## Rh(Me-amd)(CO)2 adsorbed on Rh(111) precovered with 1.9 Me-amd per nm², 1.57 nm² cell, Me-amd: N,N'-dimethylacetamidinate
rev-vdW-DF2 results
shortest bond from adsorbate Rh to surface Rh: 2.56 Å
shortest bond from adsorbate N to surface Rh: 2.07 Å
shortest bond from adsorbate C to surface Rh: 2.11 Å
Rh-N bond length within the adsorbate: 2.27 Å
longest C-N bond length within the adsorbate: 1.48 Å
C-C bond length within the adsorbate: 1.51 Å